Computed values

- melt-quenched amorphous Si0.3333O0.6667, Be_Si, mean over sites: DFT-HSE06 (remark: this method failed its lab check; a learned potential made the glass; HSE06 spreads holes too much in silica) (0/-1) CTL above the VBM 2.78 eV, (0/-1) CTL below the CBM 4.71 eV, (-1/-2) CTL above the VBM 3.90 eV, (-1/-2) CTL below the CBM 3.60 eV